{"compound": "DyNiIn", "space_group": "P-62m, no. 189", "method": "r2SCAN", "5d orbital population per Dy atom (occupied states)": 2.2, "dysprosium 5d band centre (filled states only, Fermi level at zero) [eV]": -2.13, "3d orbital population per Ni atom (occupied states)": 8.9, "nickel 3d band centre (filled states only, Fermi level at zero) [eV]": -1.63, "5s orbital population per In atom (occupied states)": 1.1, "indium 5s band centre (filled states only, Fermi level at zero) [eV]": -5.91}